Calculated properties

| Compound | Space group | System | Method | Remark | Result |
|---|---|---|---|---|---|
| alpha-aluminum oxide | - | pair made of a Si atom occupying an Al lattice site and a Ga atom occupying an Al lattice site, charge 0, spin 1/2, about C3 symmetry, nucleus: O with 3 Al at 1.81 to 1.91 Å and 1 Ga at 1.96 Å, 1.96 Å from the atom with the most spin, mean of 3 alike | HSE06 | this charge is never the stable one | isotropic hyperfine interaction with the oxygen-17 nucleus -169 MHz; ¹⁷O dipolar hyperfine coupling T (A∥ = a$_{iso}$ + 2T) -17.4 MHz; quadrupolar coupling constant χ of oxygen-17 1.78 MHz; EFG asymmetry parameter η 0.73; integrated spin magnetization in the atom's Voronoi volume 0.112 electrons; site-projected net spin of s character (PAW sphere) 0.018 electrons |
| clean Ru(0001) surface | - | band of the C-H stretch of CH3 bonded to N (the highest in wavenumber of 3 such; 2 modes per cell) at the reacting site after the step SiMe3* → SiMe2* + Me* (earlier: SiMe3(NMe2) dissociates at its bond to NMe2), 1.0 nm² cell | rev-vdW-DF2 | not checked against measurements; the product may have lower forms | IR intensity per cell with the field normal to the surface 40 km/mol |
| H-covered InN(000$\bar{1}$) surface | - | reaction InCH3(g) + H* → InH(CH3)* (insertion in a surface bond) at a surface N atom, H on three top atoms in four, 1.30 nm² cell | r²SCAN+rVV10 | - | R(In-N) in the transition-state geometry, new bond 3.40 Å; R(In-H) in the transition-state geometry, new bond 1.83 Å; R(N-H) in the transition-state geometry, bond broken 1.81 Å; lower limit of the transition-state imaginary frequency 628 cm-1 |
| h-BN | P63/mmc | Si on B's site, at the measured lattice, charge 0, spin 1/2, about C3v symmetry, nucleus: N with 3 B at 1.45 Å, 3.08 Å from the atom with the most spin | PBEsol on HSE06 geometries | - | a$_{iso}$(¹⁴N) 14.8 MHz; nitrogen-14 anisotropic hyperfine parameter (A∥ − a)/2 3.48 MHz; ¹⁴N nuclear quadrupole coupling constant 0.08 MHz; integrated spin magnetization in the atom's Voronoi volume 0.082 electrons |
| (110)-oriented silicon in which every top surface atom carries one H atom | - | etch step (*Si)(*SiH)2Si• + SF6(g) → (*Si)(*SiH)2SiF + SF5(g) (the dangling bond taking F from SF6), 1.25 nm² cell | transition-state theory on r²SCAN+rVV10 | this method missed its lab check on barriers; semilocal DFT tends to lower or remove radicals' barriers | log10 of the rate of passage through the TS in s⁻¹ per free site from the gas-phase reactant at 1 Torr and 25 °C 1.2; log10 of the rate of passage through the TS in s⁻¹ per free site from the gas-phase reactant at 1 Torr and 250 °C 2.3; log10 of the rate of passage through the TS in s⁻¹ per free site from the gas-phase reactant at 1 Torr and 600 °C 3.1; common logarithm of the rate coefficient in s⁻¹ for crossing the barrier from the adsorbed state at 25 °C 9.1; common logarithm of the rate coefficient in s⁻¹ for crossing the barrier from the adsorbed state at 250 °C 11.0 |
| a-InZnO (In:Zn = 1:5) | - | O atom (bonded to 4 Zn at 1.94 to 2.02 Å) (the higher in coupling of 2 such), defect-free, quenched sample 4 | LAK on r²SCAN geometries | such values missed their lab check; a learned potential made the glass | ¹⁷O quadrupolar coupling constant C_Q 1.32 MHz |
| As dangling bond (backed by three Ga) with added OH near the interface of HfO2 on GaAs(110) | - | 1.1 Å into the GaAs from interface 2, the lower (110) face of GaAs against HfO2 | r²SCAN | one site in one model; the site was built around H, so may be tight; a lower structure may be missing; the passivant doesn't stay bonded at the defect; the defect moves or rebonds away from this site; its depth differs with its charge; not checked against measurements | dissociation energy into the defect plus a free OH radical (positive if bound), charge -1 conserved 3.79 eV; OH dissociation energy to the free OH radical, Fermi level at the valence-band edge of GaAs 3.79 eV; binding energy (positive if bound) relative to a free OH radical, Fermi level at mid-gap of GaAs 4.14 eV; E$_{b}$(OH) relative to the isolated OH radical, E$_{b}$ > 0 if bound, E$_{F}$ = E$_{C}$ of GaAs 4.56 eV |
| rhombohedral LAO | - | F interstitial | HSE06 | - | r$_{min}$(F–Al), charge state q = +1 1.93 Å; r$_{min}$(F–Al), charge state q = -1 2.05 Å |
| hexagonal MoS$_{2}$ (molybdenum disulphide) | P6$_{3}$/mmc | 2H polytype, in tension along [0001], other stresses relaxed | r²SCAN+rVV10 | - | separation of the molybdenum–sulfur neighbours most extended by the load at 10% applied tensile strain 2.405 Å; separation of the molybdenum–sulfur neighbours most extended by the load at 11.3% applied tensile strain 2.405 Å; separation of the molybdenum–sulfur neighbours most extended by the load at 11.9% applied tensile strain 2.405 Å; separation of the molybdenum–sulfur neighbours most extended by the load at 12.5% applied tensile strain 2.405 Å; separation of the molybdenum–sulfur neighbours most extended by the load at 13.1% applied tensile strain 2.405 Å; separation of the molybdenum–sulfur neighbours most extended by the load at 13.8% applied tensile strain 2.405 Å |
| rutile tin dioxide | P4$_{2}$/mnm | Ga atom occupying a Sn lattice site, net spin 1 μB at charge 0 and 0 μB at charge -1 | DD-r²SCAN | - | (0/-1) thermodynamic transition level above the valence band edge 1.36 eV; (0/-1) thermodynamic transition level below the conduction band edge 2.63 eV |
| substitutionally Sn-doped Σ9 (221)[1$\bar{1}$0] symmetric tilt boundary in fcc Au | - | one Sn atom per 0.51 nm² of boundary, pulled along its normal at 0 K with the lateral lattice held, 76-site bicrystal 5.8 Å across at its narrowest with boundaries 13 Å apart, strain counted from the clean bicrystal's length, tension positive | r²SCAN | not fully relaxed | normal traction at 11.25% strain 7.1 GPa; normal traction at 15% strain 6.0 GPa; normal traction at 21% strain 5.4 GPa |
| the reaction Ir(CH2CHCH2)2* → Ir(CH2CHCH2)(CH2CHCH)* + H* on Ir(111) | - | - | harmonic transition-state theory on r²SCAN+rVV10//rev-vdW-DF2 | the same calculation in rev-vdW-DF2 missed its lab check on barriers | log10 of the rate constant of the forward reaction in s⁻¹ at 200 °C 10.3; log10 of the rate constant of the forward reaction in s⁻¹ at 300 °C 10.7; log10 of the rate constant of the forward reaction in s⁻¹ at 400 °C 11.0; lg(k$_{rev}$/s⁻¹) at 300 °C, site-normalised, unit coverages 5.7 |
| β-gallium(III) oxide | - | pair made of a H interstitial and a Li atom occupying a Ga lattice site, charge +1, spin 1, on the Ga site with 4 O at a mean 1.84 Å, about Cs symmetry, nucleus: O with 1 Li at 1.88 Å and 2 Ga at 1.89 to 2.00 Å, with the most spin, mean of 2 alike | HSE06 | - | PAW-sphere p spin population of the atom 0.651 electrons |
| AlN (aluminum nitride) | - | pair made of a Si atom occupying an Al lattice site and an O atom occupying a N lattice site, charge -1, spin 1/2, about Cs symmetry, nucleus: Al with 4 N at 1.88 to 1.90 Å, 3.26 Å from the atom with the most spin, mean of 2 alike | HSE06 | the isotropic part lacks core polarization | ²⁷Al principal hyperfine constant A$_{ii}$ (smallest in magnitude) 22.3 MHz; aluminum-27 A-tensor principal value ranked second by magnitude 22.6 MHz; largest-magnitude principal value of the ²⁷Al hyperfine tensor 27.5 MHz |
| the reactant complex of the gas-phase ligand exchange Sc(CH3)Br2 + Al(CH3)3 → Sc(CH3)2Br + Al(CH3)2Br | - | singlet | ωB97M-V//ωB97X-D3(BJ) | not checked against measurements | H(298 K) − ΣH(free reactants, 298 K) -161.9 kJ/mol |
| amorphous In-Ga oxide (In:Ga = 1:1) | - | Ga atom (with a share of the trapped electrons; neighbours O at 1.87, 1.89 and 1.89 Å; nearest metal Ga at 2.40 Å; 3.89 Å from the defect) at interstitial H (charge -1; as a hydroxyl; nearest metals Ga at 2.6 Å, In at 2.6 Å, In at 2.6 Å, Ga at 3.1 Å and In at 3.2 Å) | r²SCAN | such values missed their lab check; a learned potential made the glass; it may ionize in a larger cell; metals trap two of the electrons, and in HSE06 such forms are almost never as stable as charge +1; includes a lasting rearrangement of the glass | C_Q(⁷¹Ga) -19.2 MHz; EFG asymmetry parameter η 0.89 |
| diamond-cubic Si (Fd-3m) with 3.12% of its atoms replaced by Se (1.5×10²¹ cm⁻³) | - | periodic array of neutral dopants, at the undoped r2SCAN lattice, no spin-orbit coupling | HSE06 on r²SCAN geometries | not checked against measurements | computed host E$_{g}$ without dopants 1.142 eV |
| alpha-molybdenum(VI) oxide | Pnma | Al atom occupying a Mo lattice site | r²SCAN+rVV10 | this charge state isn't settled | r$_{min}$(Al–O), charge state q = -2 1.79 Å; displacement of Al from the lattice site in charge state -2 0.16 Å |
| amorphous In-Ga-Zn oxide (In:Ga:Zn = 1:3:6) | - | O atom (bonded to 2 In and 2 Zn; 2.84 Å from the defect) at an O vacancy (charge 0; the missing O was bonded to 3 In and 1 Zn; nearest metals In at 2.0 Å, Zn at 2.4 Å, In at 2.5 Å, In at 2.5 Å and In at 3.0 Å) | LAK on r²SCAN geometries | such values missed their lab check; a learned potential made the glass; it may ionize in a larger cell | ¹⁷O quadrupolar coupling constant C_Q 3.39 MHz |
| the transition state of the gas-phase silylation Pt(CH3)2(cod) + Si2Cl6 → Pt(SiCl3)(CH3)(cod) + SiCl3CH3 | - | singlet path, step 2 of 2; cod: 1,5-cyclooctadiene | ωB97X-D3(BJ) | - | Pt–C distance (bond broken in the reaction) 2.39 Å; Mayer bond order (MBO) of the Pt–C bond cleaved during the reaction 0.38; length of the silicon–silicon bond that breaks during the reaction 3.73 Å; Mayer bond order of the Si-Si bond cleaved in the reaction 0.03; Pt–Si distance (bond formed in the reaction) 2.30 Å; Mayer bond order of the Pt–Si bond formed in the reaction 0.95 |
| MoCl4 adsorbed on Mo(110) precovered with 10.7 NH per nm² | - | 1.12 nm² cell | rev-vdW-DF2 | this method missed its lab check on clean surfaces; an adsorbed state may be short-lived; it may split as it lands | weakening of adsorption relative to the clean surface (positive if weaker) 2.62 eV |
| SiO$_{2}$/GaN (polar faces) | - | O atom (bonded to 2 Si at 1.57 to 1.68 Å with an angle of 132°; 2.9 Å from the defect's centre; 3.2 Å into the amorphous SiO2 from the interface at the Ga face (0001) of GaN) at an O vacancy (charge +2; 0.7 Å into the amorphous SiO2 from the interface at the Ga face (0001) of GaN) in a stack | HSE06 | one small model of the interface | O IAO charge (ground state) -0.88 e |
| the reaction cyclo[C(CHCH)CH(O)CHCHCH]* + O* → cyclo[C(CHC)CH(O)CHCHCH]* + OH* on Rh(100) | - | - | RPBE//rev-vdW-DF2 | not checked against measurements | energy of reaction with all species adsorbed separately -0.14 eV |
| amorphous Ga-Zn oxide (Ga:Zn = 5:1) | - | Ga atom (bonded to 4 O; 3.86 Å from the defect) at interstitial H (charge -1; as H on metal; nearest metals Ga at 1.6 Å, Ga at 2.3 Å, Ga at 2.6 Å, Ga at 3.0 Å and Ga at 3.2 Å) | HSE06 on r²SCAN geometries | such values missed their lab check; a learned potential made the glass; usually not the lowest form at this charge | C_Q(⁷¹Ga) 15.7 MHz |
| Ti$_{45}$Si$_{30}$C$_{25}$ (amorphous) | - | melt-quenched | PBEsol | some light atoms bonded to each other; a learned potential made the glass | density of states at the Fermi level 0.52 states/(eV atom) |
| amorphous InGaZnO_x (In/Ga/Zn molar ratio 4/1/1) | - | Ga atom (neighbours O at 1.82, 1.83, 1.84 and 1.98 Å; nearest metal Ga at 3.11 Å; 2.52 Å from the defect) at interstitial H (charge +1; as a hydroxyl; nearest metals Zn at 2.4 Å, Ga at 2.5 Å, In at 2.6 Å, In at 2.8 Å and In at 2.9 Å) | LAK ΔSCF on r²SCAN geometries | not checked against measurements; a learned potential made the glass; without the cell's charged background, about 0.2 eV higher per unit of positive charge | Ga 2p core-level shift (CLS) from the mean Ga binding energy in the pristine film 0.62 eV |
| gaseous Zr(iPr)Cl3 | - | name: trichloro(isopropyl)zirconium | G0W0@ωB97X-D3(BJ)//ωB97X-D3(BJ) | not checked against measurements | vertical ionization energy from occupied level 7 (counted from the HOMO, degenerate levels as one) 13.1 eV; vertical ionization energy from occupied level 8 (counted from the HOMO, degenerate levels as one) 13.3 eV; vertical ionization energy from occupied level 9 (counted from the HOMO, degenerate levels as one) 14.2 eV; vertical ionization energy from occupied level 10 (counted from the HOMO, degenerate levels as one) 14.6 eV; vertical ionization energy from occupied level 11 (counted from the HOMO, degenerate levels as one) 15.4 eV; vertical ionization energy from occupied level 12 (counted from the HOMO, degenerate levels as one) 15.9 eV |
| gas-phase abstraction Ir(Me-amd)(CO)$_{2}$ + OH → Ir(CH$_{3}$NC(CH$_{3}$)NCH$_{2}$)(CO)$_{2}$ + H$_{2}$O | - | Me-amd: N,N'-dimethylacetamidinate | PW6B95-D3(BJ)//ωB97X-D3(BJ) | the same calculation in ωB97M-V missed its lab check on transition metals' reaction enthalpies | enthalpy change of the reaction at 298 K -126.4 kJ/mol |
| a-ZrO$_{2}$ on a-Al$_{2}$O$_{3}$ | - | Zr atom (bonded to 7 O at 1.99 to 2.35 Å; 2.0 Å from the defect's centre; 2.4 Å into the amorphous ZrO2 from the interface) at an O vacancy (charge +2; 4.2 Å into the amorphous ZrO2 from the interface) in a stack | r²SCAN ΔSCF on HSE06 geometries | atoms' shifts narrowly missed their lab check; one small model of the interface; includes a wider rearrangement of the stack; atoms move off their sites | Zr 3d core-electron binding energy shift (ΔCEBE), zeroed at the interior average of the amorphous ZrO$_{2}$ film without the defect 0.58 eV |
| defect complex of an oxygen vacancy and an added sulfur atom near the a-SiO$_{2}$/a-InGaZnO$_{4}$ heterointerface | - | 0.3 Å into the amorphous SiO2 from interface 1 | HSE06 | one site in one model; a metastable level; this method missed its lab check | thermodynamic transition level ε(+1/0) relative to the valence band maximum of amorphous InGaZnO$_{4}$ 0.94 eV |
| non-crystalline GeS$_{2}$ | - | reaction Ge-S + HBr → Ge-Br + H-S of one molecule with one Ge-S bond, at one 2.22 Å bond picked as typical, with the attacked Ge bonded to 4 S, and the leaving S to 2 Ge at an angle of 106° to the bond, in the product | r²SCAN+rVV10 | a learned potential made the glass | Bader charge on the attacked Ge atom 1.41 e; partial charge (Bader) on the leaving S -0.32 e; net Bader charge on the reacting molecule's Br -0.41 e; Bader charge on the transferred H atom 0.01 e |
| hydroxyl-covered monoclinic HfO$_{2}$(001) with 7.6 bridged OH groups per nm² | - | band of the Mo-O stretch of O bonded to Hf and Mo (one mode per cell) at the reacting site after the step O-H* + O-MoO2Cl* → (O)2MoO2* + HCl (earlier: MoO2Cl2 binds at O-H and loses Cl as HCl), 1.1 nm² cell | PBEsol | such values missed their lab check in r2SCAN+rVV10; the product may have lower forms | harmonic vibrational frequency 812 cm-1 |